Computed values

Within ωB97M-V//r2SCAN+rVV10, the etch step (*O)2Si(OH)2 + HF(g) + NH3(g) → (*O)SiF(OH)2 + *OH + NH3(g) (HF breaking the Si-O back bond, with NH3 as the proton's relay) on SiO<sub>2</sub>(0001) (α-quartz) with a surface hydroxyl density of 9.7 nm⁻² in the form of geminal silanols (in-plane supercell area: 1.44 nm2) (remark: not checked against measurements) is found to have a total adsorption energy of both molecules before reaction, negative if bound of -1.05 eV, an overall reaction energy, separated reactants to separated products of 0.51 eV, an E<sub>rxn</sub> at the best site found, isolated reactants to isolated products of -0.23 eV and a reaction energy to the adsorbed products, referenced to the separated reactants, excluding desorption of -0.08 eV.
Within HSE06-D3(BJ)//r2SCAN+rVV10 with a CCSD(T) cluster correction, the etch step (*Si)(*SiH)2SiF + HF(g) + H2O(g) → (*SiH)2SiF2 + *SiH + H2O(g) (HF breaking the Si-Si back bond, with H2O as the proton's relay) on Si(110), with one H on each top Si atom (1.25 nm² cell) (remark: not checked against measurements) is found to have a total adsorption energy of the two co-adsorbed reactants (negative for exothermic adsorption) of -0.69 eV, an overall reaction energy (isolated reactants to isolated products) of -0.94 eV, an E(adsorbed products) − E(separated reactants) of -1.14 eV and a desorption energy E<sub>des</sub> of the volatile product of 0.20 eV.
The etch step (*N)2(*NH)Si(NH2) + HF(g) + NH3(g) → (*N)(*NH)SiF(NH2) + *NH + NH3(g) (HF breaking the Si-N back bond (to *N), with NH3 as the proton's relay) on β-Si<sub>3</sub>N<sub>4</sub>(0001) with surface densities of 6.0 NH<sub>2</sub>/nm² and 6.0 NH/nm² (in-plane supercell area: 1.50 nm2) was studied in r2SCAN+rVV10 (remark: not checked against measurements), where its total adsorption energy of both molecules before reaction, negative if bound equals -1.23 eV.